dissociation step *Ru(CH₂CHCHCH₂)(CO)₃ → *Ru(CO)₃ + *CH₂CHCHCH₂ on H/Ru(0001) with 10.1 H atoms per nm² already on the surface, supercell area of 1.59 nm² by RPBE//rev-vdW-DF2 (remark: a ligand is bound by another atom than usual; the barrier may be too high, as the path starts above the reactants' lowest state; the search may have missed a lower arrangement of the layer; no saddle was found on the path) → peak energy of the proposed reaction pathway with respect to the adsorbed reactant 0.64 eV